Within HSE06 hybrid DFT, missing N atom near the interface of a Si3N4 film on Si(111) (5.4 Å deep in amorphous Si3N4 measured from interface 1, site bonded to 3 Si atoms, Fermi level at the VBM of Si, N2 molecules as reservoir) (remark: one site in one model; not checked against measurements) is found to have a formation energy of the defect with charge q = +1 of 2.72 eV and a formation energy of the defect with charge q = 0 of 4.05 eV. Within r2SCAN meta-GGA, an O atom (bonded to 2 Ga and 2 Zn; 2.83 Å from the defect) at an O vacancy (charge +2; the missing O was bonded to 1 Ga and 2 Zn; nearest metals Zn at 2.3 Å, Zn at 2.4 Å, Zn at 2.9 Å, Ga at 3.0 Å and Ga at 3.1 Å) in a-InGaZnO (In:Ga:Zn = 1:3:6) (remark: not checked against measurements; a learned potential made the glass; includes a lasting rearrangement of the glass; without the cell's charged background, about 0.2 eV higher per unit of positive charge; with the core hole its sign may differ) is found to have an initial-state ΔBE(O 1s) vs. the O mean in the defect-free film of 0.20 eV and an initial-state O 1s core-level shift (CLS) from the same atom's binding energy in the pristine structure of 0.09 eV.